DFT results

| Crystal | System | Method | Remark | Infrared intensity (per cell, field normal to the surface) [km/mol] |
|---|---|---|---|---|
| SiO2(101) (α-cristobalite, 4.9 single silanols/nm²) | band of the O-H stretch of hydrogen-bonded OH bonded to Si (one mode per cell) at the reacting site after the step O-HfBr3* + H2S → O-HfBr2(SH)* + HBr (earlier: HfBr4 binds at O-H and loses Br as HBr), supercell cross-section 1.6 nm² | HSE06-D3(BJ) | not checked against measurements; the product may have lower forms | 220 |
| (110)-oriented silicon with hydrogen surface termination outside the reaction site | band of the Si-H stretch of SiH bonded to three Si (2 modes per cell) at the reacting site after the step SiHCl3(g) → SiHCl2* + Cl* (at two bonded surface atoms (bare Ge and bare Ge)), supercell cross-section 1.3 nm² | DFT-PBEsol | not checked against measurements; the product may have lower forms | 5.4 |